{"formula": "initially bare wurtzite ZnO(10-10) after O → 2 Cl substitution of 0.7 O per nm²", "case": "reaction O(surface) + Cl2(g) → 2 Cl(surface) + 1/2 O2(g), 1.34 nm² surface cell", "xc": "RPBE//r²SCAN+rVV10", "remark": "not checked against measurements", "coverage-averaged reaction energy, 0 → this coverage [eV]": -1.31}
{"formula": "amorphous HfO2 with an initial OH coverage of 6.7 nm⁻², after substitution of 0.8 OH/nm² by F", "case": "reaction OH(surface) + HF(g) → F(surface) + H2O(g), 1.20 nm² surface cell", "xc": "(RPA+rSE)@PBEsol//r²SCAN+rVV10", "remark": "not checked against measurements; one patch of a glass that a learned potential made; rSE may overbind here", "coverage-averaged reaction energy, 0 → this coverage [eV]": -0.78}
{"formula": "Cl adsorbed on clean Cu(110), coverage 1.4 nm⁻²", "case": "reaction Cl(g) → Cl(surface), 0.72 nm² surface cell", "xc": "r²SCAN+rVV10", "remark": "this method missed its lab check", "coverage-averaged reaction energy, 0 → this coverage [eV]": -3.85}
{"formula": "Si(100)-(2×1) with mixed OH/H termination (one OH and one H on every dimer, all OH on a common side of the row) in which 2.5 OH/nm² have been swapped for F", "case": "reaction OH(surface) + 1/2 F2(g) → F(surface) + 1/2 O2(g) + 1/2 H2(g), 1.18 nm² surface cell", "xc": "rev-vdW-DF2//r²SCAN+rVV10", "remark": "r2SCAN+rVV10 missed its lab check on metals", "coverage-averaged reaction energy, 0 → this coverage [eV]": -0.62}
{"formula": "(2×2)-O/Ru(0001) (1/4 ML O, hcp) with an additional 7.9 Cl nm⁻² adsorbed", "case": "reaction Cl(g) → Cl(surface), 1.01 nm² surface cell", "xc": "RPBE//r²SCAN+rVV10", "remark": "r2SCAN+rVV10 missed its lab check", "coverage-averaged reaction energy, 0 → this coverage [eV]": -2.55}
{"formula": "restructured amorphous SiO2 surface bearing OH groups following uptake of 1.4 HF per nm²", "case": "reaction HF(g) → HF(surface, split or whole), 1.45 nm² surface cell", "xc": "r²SCAN+rVV10", "remark": "not checked against measurements; a rebuilt layer, which a real surface needn't reach; one patch of a glass that a learned potential made", "coverage-averaged reaction energy, 0 → this coverage [eV]": -1.05, "average reaction energy from 0.7 per nm² to this coverage [eV]": -0.90}
{"formula": "Cl adsorbed on clean Mo(100), coverage 7.6 nm⁻²", "case": "reaction 1/2 Cl2(g) → Cl(surface), 0.79 nm² surface cell", "xc": "rev-vdW-DF2//r²SCAN+rVV10", "remark": "r2SCAN+rVV10 missed its lab check; r2SCAN+rVV10's magnetism here may be an artefact", "coverage-averaged reaction energy, 0 → this coverage [eV]": -3.02, "average reaction energy from 5.1 per nm² to this coverage [eV]": -2.75}
{"formula": "fluorinated monoclinic ZrO2(-111) (restructured, F-bearing) after a surface uptake of 1.5 HF nm⁻²", "case": "reaction HF(g) → HF(surface, split or whole), 1.33 nm² surface cell", "xc": "HSE06//r²SCAN+rVV10", "remark": "not checked against measurements", "coverage-averaged reaction energy, 0 → this coverage [eV]": -0.66, "average reaction energy from 0.8 per nm² to this coverage [eV]": -0.56}
{"formula": "rearranged form of bare β-Si3N4(0001), after replacing 2 N by 3 O at 5.3 places per nm²", "case": "reaction 2 N(surface) + 3 H2O(g) → 3 O(surface) + 2 NH3(g), 1.50 nm² cell", "xc": "RPBE//r²SCAN+rVV10", "remark": "not checked against measurements; a rebuilt layer, which a real surface needn't reach; its edge-sharing tetrahedra may be unusually reactive; the slab may be too thin", "coverage-averaged reaction energy, 0 → this coverage [eV]": -4.51, "average reaction energy from 4.0 per nm² to this coverage [eV]": -3.90}
{"formula": "N adsorbed on clean Ni(100), coverage 12.5 nm⁻²", "case": "reaction 1/2 N2(g) → N(surface), 0.96 nm² surface cell", "xc": "RPBE//r²SCAN+rVV10", "remark": "r2SCAN+rVV10 missed its lab check; a lower structure may exist; a rebuilt layer, which a real surface needn't reach; its electronic state is in doubt; the slab may be too thin", "coverage-averaged reaction energy, 0 → this coverage [eV]": 0.12, "average reaction energy from 8.3 per nm² to this coverage [eV]": 1.07}
{"formula": "otherwise bare amorphous Al2O3 slab carrying 9.9 adsorbed HF per nm²", "case": "reaction HF(g) → HF(surface, split or whole), 1.11 nm² surface cell", "xc": "rev-vdW-DF2//r²SCAN+rVV10", "remark": "not checked against measurements; a rebuilt layer, which a real surface needn't reach; one patch of a glass that a learned potential made; the slab may be too thin", "coverage-averaged reaction energy, 0 → this coverage [eV]": -1.45, "average reaction energy from 7.2 per nm² to this coverage [eV]": -1.20}
{"formula": "Br adsorbed on clean Al(110), coverage 6.7 nm⁻²", "case": "reaction 1/2 Br2(g) → Br(surface), 0.90 nm² surface cell", "xc": "r²SCAN+rVV10", "remark": "this method missed its lab check", "coverage-averaged reaction energy, 0 → this coverage [eV]": -2.15, "average reaction energy from 4.4 per nm² to this coverage [eV]": -2.10}